Simulation summary

[G₀W₀@r2SCAN] Si4BC4P (R3m): theoretical direct QP gap (G₀W₀+SOC) = 3.50 eV, theoretical ΔE_g (direct minus fundamental, SOC-corrected G0W0) = 1.60 eV
[r2SCAN+rVV10, without spin-orbit coupling, averaged at 300 K, over all directions] Hf3OS5 (P2_1/m): mean hole effective mass m_h* = 1.11 mₑ
[r²SCAN] Zr2Si3 (I-4m2): net magnetic moment μ = 0.0 μB per atom
[r2SCAN+rVV10] Sb4Se5S (P2_1): modulus of elasticity in shear = 14 GPa, elastic modulus = 34 GPa
[r2SCAN+rVV10] Th(TeO3)2 (P2_1/c): theoretical energy band gap = 4.1 eV
[r2SCAN+rVV10, from the optical spectrum] Ca2In13Sb (P4/mmm): free-carrier plasma energy = 6.16 eV
[HSE06 with independent particles] CuAl2GeSiAs5 (C2), wavelength: 193: HSE06 absorption coefficient at 193 nm = 171.47 per μm, independent-particle optical dielectric constant from the HSE06 band structure = 10.39
[HSE06] Mg2W3O8 (P63mc): theoretical min. direct gap = 3.09 eV, theoretical fundamental gap including spin–orbit effects = 2.96 eV
[r²SCAN] Tl6Ti2O6S (C2/m): modulus of elasticity in shear = 9 GPa, elastic modulus = 24 GPa
[phonons alone in r2SCAN, at 300 K] Ni3ZnAl2 (P4/mmm), spin-orbit: if heavy: intrinsic (phonon-limited) resistivity ρ at 300 K = 7.11 μΩ-cm, electron λ_mfp (300 K, r2SCAN, any SOC correction applied) = 14.3 nm
[full matrix elements in PBEsol, on HSE06's bands] LiNbO3-type ZnGeO3 (R3c), carriers: electrons: full-matrix-element electron mobility = 280 cm2/V·s
[r²SCAN] Rb6PdGe4Cl24 (C2/m), (201) surface: γ_surf = 0.1 J m⁻²
[r²SCAN] HfW2O8 (C2/c): ΔE_f = -2.7 eV per atom
[r2SCAN+rVV10] In4BiTe2 (I41/amd), (310) surface: γ_surf = 0.4 J m⁻²
[the RPA on the volume (on r2SCAN's orbitals)] AcCd2Al2 (I4/mmm): RPA atomic volume = 24.01 Å³ per atom
[r²SCAN] Cs2TlAs3P4 (Cc): ε_∞ (r2SCAN) = 5.87